Calculated properties

- monoclinic ordered MgCd₀.₅Zn₀.₅SO (Pm): MACE-MPA-0 (machine-learned potential) bulk modulus K 72 GPa
- Zn2PBr (P3m1): SevenNet-l3i5+D3(BJ) (machine-learned potential) bulk modulus K 39 GPa
- monoclinic CSi₅ (C2/m): GFN1-xTB (tight binding) bulk modulus K 113 GPa
- trigonal CoAgAl (P3m1): GGA-PBE bulk modulus K 114 GPa
- hexagonal Ta₂WN₃ (P6̄2m): GGA-PBEsol bulk modulus K 343 GPa
- cubic CaSn₃S₄ (Pm3̄m): MACE-MPA-0+D3(BJ) (machine-learned potential) bulk modulus K 62 GPa
- tetragonal Sc₂AlRu (P4/mmm): PET-OMat-S (machine-learned potential) bulk modulus K 105 GPa
- monoclinic SnSi₅ (P2₁/m): GFN1-xTB (tight binding) bulk modulus K 82 GPa
- trigonal Al₆SbP₂As₃ (P31m): GGA-PBE bulk modulus K 68 GPa
- Ga5AlP3As3 (Pm): GFN1-xTB (tight binding) bulk modulus K 63 GPa
- monoclinic AlGaB₃N₂P₃ (Cm): MACE-MPA-0 (machine-learned potential) bulk modulus K 85 GPa
- orthorhombic ScTaRu₂Si₂ (Pmn2₁): PET-OMat-S (machine-learned potential) bulk modulus K 193 GPa